GaIn4P5 (Imm2) was studied in DFT (PBEsol) (remark: doubtful), where its static dielectric constant equals 14.2.

CdBiO2Cl (P21/m) was studied in DFT (r2SCAN), where its static dielectric constant equals 15.5.

YLaO2H2 (P-4m2) (superlattice with a 1 + 1 repeat) was studied in r2SCAN+D3(BJ), where its static dielectric constant equals 16.2.

Within r2SCAN+D3(BJ), LiZrNO (Pmmn) is found to have a static dielectric constant of 35.4.

Within DFT (r2SCAN), BiBa6Sb2Br3 (C2/m) (remark: doubtful) is found to have a static dielectric constant of 14.1.

Within DFT (PBEsol), Co2NbTaSi2 (P-4m2) (biaxial ε_∥ = -1.5%, (001) plane) (remark: doubtful) is found to have a static dielectric constant of 30.7.

AuAgNa2F8 (Fmmm) was studied in DFT (PBEsol) (remark: doubtful), where its static dielectric constant equals 5.5.

Pb2CsF5 (I4/mmm) ([100] axis strained uniaxially by +0.8%) was studied in DFT (PBEsol), where its static dielectric constant equals 19.0.

PtPd2Cs2Se4 (Fmmm) (biaxial ε_∥ = +0.75%, (010) plane) was studied in DFT (PBEsol) (remark: doubtful), where its static dielectric constant equals 10.6.

ScAcTeO6 (P312) was studied in r2SCAN+D3(BJ), where its static dielectric constant equals 13.3.

Within DFT (PBEsol), Li2NaKSe2 (P4mm) is found to have a static dielectric constant of 10.9.

Within DFT (PBEsol), Zn3BeTe4 (P-43m) ((111)-plane biaxial strain: +1.5%, cell clamped out of plane) is found to have a static dielectric constant of 11.1.